H_i near the amorphous SiO2/amorphous InGaZnO4 interface, model 2, 0.9 Å into the amorphous SiO2 from interface 2, bonded to 1 O at charge +1, bonded to 1 Zn at charge -1, Fermi level at the VBM of amorphous InGaZnO4, against H2 molecules; HISS (remark: one site in one model; its depth differs with its charge; not checked against measurements); formation energy of the +1 charge state: -3.58 eV
isolated neutral Si–Pd diatomic system, lowest electronic state found, head-on collision, by centre-of-mass energy; scalar-relativistic r²SCAN (remark: not checked against measurements); minimum interatomic separation R_min in a collision at 1000 eV: 0.531 Å; minimum interatomic separation R_min in a collision at 3000 eV: 0.361 Å
lone Mo adatom on an Ga-doped Mo(110) surface (1/4 of top-layer sites substituted); transition-state theory on RPBE with r²SCAN+rVV10's prefactor (remark: not checked against measurements; the added element's arrangement is assumed; the prefactor is assumed, and may be tenfold off); kex per path, adatom ↔ surface atom (T = 25 °C): 3.5e-06 s⁻¹; kex per path, adatom ↔ surface atom (T = 100 °C): 0.014 s⁻¹; kex per path, adatom ↔ surface atom (T = 250 °C): 170 s⁻¹; kex per path, adatom ↔ surface atom (T = 400 °C): 33000 s⁻¹
gaseous AlHCl2⁻, doublet, anion of: dichlorohydridoaluminium; ωB97X-D3(BJ); zero-point vibrational energy (ZPVE): 0.240 eV
amorphous In2O3 (a-In2O3), In atom (bonded to 5 O; 3.64 Å from the defect) at an O vacancy (charge +2; the missing O was bonded to 3 In; nearest metals In at 2.2 Å, In at 2.4 Å, In at 2.6 Å, In at 3.2 Å and In at 3.6 Å); LAK on r²SCAN geometries (remark: such values missed their lab check, which had only other elements; a learned potential made the glass); ¹¹⁵In C_Q: -229 MHz
amorphous Ga2O3 (a-Ga2O3), H atom (neighbours Ga at 1.58 Å (which has 3 O); nearest O at 2.79 and 2.94 Å) at an O vacancy holding one H (charge 0; as H on metal; the missing O was bonded to 3 Ga; nearest metals Ga at 1.9 Å, Ga at 2.0 Å, Ga at 2.4 Å, Ga at 3.4 Å and Ga at 3.6 Å); r2SCAN meta-GGA (remark: not checked against measurements; a learned potential made the glass; it may ionize in a larger cell; this form is never the stable one in HSE06); isotropic hyperfine constant A_iso of ¹H: -35.3 MHz; ¹H HFCC (smallest-magnitude principal component): -9.6 MHz; principal value of A(¹H) with the second-largest magnitude: -47.8 MHz; principal hyperfine parameter Aii of ¹H (largest in magnitude): -48.4 MHz
Hf0.5Zr0.5O2:Ga (6.25 cat%) in the monoclinic P21/c phase with compensating V_O on 1.56% of sites, stress-free, one quasi-random Hf15Zr15Ga2O63 cell; DFT-LDA; mean static relative permittivity at constant strain: 18.4; lowest principal low-frequency permittivity at constant strain, electronic plus ionic: 15.4; intermediate principal value of the clamped static dielectric tensor: 19.2; maximum principal static dielectric constant, strain-clamped: 20.6
reaction Zn(CF3)2(g) + e⁻ → Zn(CF3)(g) + CF3⁺(g) + 2e⁻; PBE0-D3(BJ)//ωB97X-D3(BJ) (remark: not checked against measurements); thermodynamic energy threshold E_thr at 0 K: 11.93 eV
wurtzite zinc monoxide (P63mc), Cu–F complex (Cu_Zn–F_O), charge +1, spin 1/2, about Cs symmetry, nucleus: F with 3 Zn at 2.10 to 2.12 Å, part of the defect, 2.48 Å from the atom with the most spin; DD-PBE0 on HSE06 geometries; ¹⁹F isotropic hfc constant: -14.3 MHz; anisotropic ¹⁹F hyperfine constant b (A∥ = a + 2b): 2.93 MHz; Voronoi spin population of the atom: -0.002 electrons
bare amorphous InGaZnO4, surface Ga atom (bonded to 4 O, and to F of the adsorbate; 1.9 Å below the adsorbate-free surface's top heavy atom) beside reacted CF2 (split into CF (on Ga and O) and F (on Ga and Zn)), coverage 0.86 per nm²; PBEsol ΔSCF on r²SCAN+rVV10 geometries (remark: its lab check passed, but had no case like this; one small patch, and a learned potential made the glass; other products may be lower); XPS chemical shift of Ga 2p3/2 from the substrate component: 0.73 eV
o-hafnium(IV) oxide (Pca21), C–F complex (C_O–F_O), in its lowest form at each charge; DD-r²SCAN (remark: unreliable, as a carrier is only weakly bound; not checked against measurements); lowest eigenvalue of the elastic dipole tensor in charge state -3, with the Fermi level at the VBM (positive for lattice expansion): 6.2 eV; P2 (principal elastic dipole components ordered P1 ≤ P2 ≤ P3, positive = expansive), q = -3, EF = E_VBM: 20.4 eV; largest principal value of the elastic dipole tensor in charge state -3 with the Fermi level at the VBM (positive for lattice expansion): 30.0 eV
gas-phase reaction SiF3CH3 → SiF3CH2 + H; ωB97M(2)//PBE0-D3(BJ) (remark: not checked against measurements); heat of reaction, ΔH, at 298 K: 434.5 kJ mol⁻¹
6-atom Co cluster on bare Ti-terminated TiN(111), lowest form found, unreacted with the surface; r²SCAN+rVV10 (remark: this method missed its lab check; the slab's magnetism may be an artefact; a cluster changed between flat and heaped in this method); cluster binding energy per atom vs. separated adatoms on the surface (positive = bound): 0.41 eV; per-atom atomisation energy of the adsorbed cluster into gas-phase atoms, leaving the clean slab: 4.58 eV; E_frag (4 + 2 atoms, fragments adsorbed): 0.93 eV; E_frag (3 + 3 atoms, fragments adsorbed): 0.81 eV
Al(C2H5)Cl2 adsorbed on Al/Co-terminated CoAl(110); detailed balance with unit sticking on r²SCAN+rVV10//rev-vdW-DF2 (remark: the same calculation in rev-vdW-DF2 missed its lab check on binding energies; some starts fell apart, so it may be short-lived; the slab's lower magnetic state isn't used); log10 k_des (s⁻¹) at 200 °C: -3.2; log10 k_des (s⁻¹) at 300 °C: 0.3; log10 k_des (s⁻¹) at 400 °C: 2.8
amorphous 2:1:1 indium-gallium-zinc oxide, Ga atom (bonded to 4 O; 3.70 Å from the defect) at interstitial H (charge +1; as a hydroxyl; nearest metals Ga at 2.4 Å, In at 2.5 Å, Zn at 2.6 Å, In at 2.6 Å and Zn at 3.0 Å); HSE06 on r²SCAN geometries (remark: such values missed their lab check; a learned potential made the glass); nuclear quadrupole coupling constant C_Q of ⁷¹Ga: 17.9 MHz
4H-carborundum, Si self-interstitial (Si_i), in its lowest form at each charge; HSE06 hybrid DFT (remark: one charge would lose its carrier to a band; not checked against measurements); trap level Et − Ev (0/2-): 3.16 eV; dε(0/-2)/dP, referenced to the VBM: 19 meV/GPa; pressure coefficient of the (0/-2) transition level relative to the conduction band, as depth below the CBM: -17 meV/GPa
densified SiO2 glass, one N2 molecule; transition-state theory on rev-vdW-DF2 on r²SCAN+rVV10 geometries (remark: not checked against measurements; the glass is a bond-switching model; uncertain by an order of magnitude or more; a real film may be far more permeable); log10 of the permeation coefficient in mol/(m·s·Pa) (low-pressure limit, 25 °C, median of 5 cells): -52.1; log10 of the permeation coefficient in mol/(m·s·Pa) (low-pressure limit, 200 °C, median of 5 cells): -38.6; log10 of the permeation coefficient in mol/(m·s·Pa) (low-pressure limit, 400 °C, median of 5 cells): -31.7; log10 of the permeation coefficient in mol/(m·s·Pa) (low-pressure limit, 900 °C, median of 5 cells): -24.7
4-layer stack of MoSi2N4 in AbBcBbA BcCaCcB AbBcBbA BcCaCcB stacking, sites lettered from the bottom, anions in capitals; rev-vdW-DF2 (remark: not checked against measurements); difference in mean electrostatic potential at the atomic sites (layer 2 minus layer 1, counted from the bottom): 133.9 mV; difference in mean electrostatic potential at the atomic sites (layer 3 minus layer 2, counted from the bottom): -130.9 mV; difference in mean electrostatic potential at the atomic sites (layer 4 minus layer 3, counted from the bottom): 129.5 mV
H/Si(111) (initially one H atop each surface Si) with 5.2 × 10¹⁴ cm⁻² of added HCl, recoil ejection of Cl from the surface, kick along the outward normal to the Cl atom, which has 1 Cl-Si bond to the surface and is outermost, 1.15 nm² cell at 0 K; RPBE on r²SCAN geometries (remark: the same calculation in r2SCAN missed its lab check on differences between elements' cohesive energies); energy cost of removing a neutral chlorine atom with all atomic positions fixed: 4.21 eV
non-crystalline Si2N2O, reaction Si-O + HBr → Si-Br + H-O of one molecule with one Si-O bond, at one 1.63 Å bond picked as typical, with the attacked Si bonded to 2 O and 2 N, and the leaving O to 2 Si at an angle of 135° to the bond; r²SCAN+rVV10 (remark: a learned potential made the glass; the highest of 2 saddles); ΔE_ZPE at the TS (vs. free gas + empty glass): 0.01 eV
6H-CaAlSi, r2SCAN structure; LAK + Boltzmann transport with a constant relaxation time (remark: the same calculation in r2SCAN missed its lab check on Hall coefficients for a constant mean free path; the mean Hall coefficient's sign depends on the scattering that is assumed; so anisotropic that a polycrystal's value can lie far from the mean); ordinary Hall effect (OHE) coefficient in a weak a-axis magnetic field at 295 K (negative for electrons): 2.99 ×10⁻¹⁰ m³/C; low-field ordinary Hall coefficient RH at 295 K for B ∥ c: -0.608 ×10⁻¹⁰ m³/C; direction-averaged ordinary low-field Hall coefficient RH at 295 K (negative for electrons): 1.79 ×10⁻¹⁰ m³/C
gaseous Ni(iPr-dad)2, iPr-dad: 1,4-diisopropyl-1,4-diazabutadiene; r²SCAN-D4//PBE0-D3(BJ); energy of the broken-symmetry triplet relative to the broken-symmetry singlet: 32.7 kJ/mol
dissociation step *CHCCCHCC → *CCCHCC + *CH on the (10-11) facet of Ru; r²SCAN+rVV10//rev-vdW-DF2 (remark: not checked against measurements); energy change of the surface reaction, each species adsorbed on its own: -0.69 eV
adsorbed Rh(CO)2 on Rh(111); rev-vdW-DF2; sum of net atomic Bader charges over the adsorbate: -0.43 e; adsorption-induced work function change at a coverage of one adsorbate per 1.01 nm²: 0.11 eV; top harmonic vibrational frequency of the adsorbed species: 1791 cm⁻¹
amorphous In-Zn oxide (In:Zn = 1:2), O atom (bonded to 2 In and 2 Zn; 3.22 Å from the defect) at interstitial H (charge -1; as a hydroxyl; nearest metals Zn at 2.5 Å, Zn at 2.5 Å, Zn at 2.7 Å, In at 2.9 Å and Zn at 3.1 Å); r2SCAN meta-GGA (remark: such values missed their lab check; a learned potential made the glass; it may ionize in a larger cell; metals trap two of the electrons, and in HSE06 such forms are almost never as stable as charge +1; includes a lasting rearrangement of the glass); ¹⁷O quadrupolar coupling constant C_Q: -2.31 MHz; EFG asymmetry parameter η: 0.71
wurtzite BeO (P63mc), Si on Be's site; r²SCAN with HSE06 band edges (remark: an unsure finite-size correction; the host's gap may be too narrow); trap level Et − Ev (2+/0): 6.50 eV; trap depth Ec − Et (2+/0): 3.06 eV
SiH2I2* dissociation to SiHI2* + H* on Ni-terminated δ-Ni2Si(100) (cell axes ordered b < a < c); RPBE//rev-vdW-DF2 (remark: not checked against measurements; an adsorbate has partly split); energy change of the surface reaction, each species adsorbed on its own: -0.38 eV
TiAl3 (I4/mmm), Cu on Al's site, the lowest of the inequivalent sites; RPBE on r²SCAN geometries (remark: not checked against measurements); defect formation energy of dissolved Cu, chemical potentials fixed by bulk Cu and bulk Al: 0.66 eV
(NH2 + H)/GaN(10-10) at full coverage (one NH2 atop each surface Ga, one H atop each surface N), band of the wag of NH2 bonded to Ga (mixed with the rock of NH2 bonded to Ga; 6 modes per cell), 1.0 nm² cell; r²SCAN+rVV10; position of the band's lowest-lying mode in the harmonic approximation: 689 cm⁻¹; harmonic wavenumber of the highest mode in the band: 707 cm⁻¹
orthorhombic Ge7 Re3 (Cmcm), r2SCAN structure, axes a < b < c; HSE06 hybrid DFT; specific Sharvin conductance, (111) plane: 0.146 ×10¹⁵ S/m²
bare Ir(111) slab, F atom (bonded to S; F-S 1.67 Å; one of 2 alike) of intact adsorbed SF4, coverage 0.98 per nm²; r²SCAN ΔSCF on r²SCAN+rVV10 geometries (remark: its lab check passed, but had no case like this; at best metastable, as a reacted form is lower); fluorine 1s electron binding energy below the Fermi level after calibration against a single experimental peak: 684.75 eV
bare CoSi2(111), ending in a Si-Co-Si trilayer, surface Co atom (bonded to 7 Si, and to Si of the adsorbate; 0.5 Å below the adsorbate-free surface's top heavy atom) beside reacted SiH3(NMe2) (split into C2H8NSi (on Co and Si) and H (on Co and Si)), coverage 0.91 per nm²; PBEsol ΔSCF on r²SCAN+rVV10 geometries (remark: its lab check passed, but had no case like this; its calibration, in a metal, may not carry over; other products may be lower); cobalt 2p3/2 electron binding energy below the Fermi level after calibration against a single experimental peak: 778.78 eV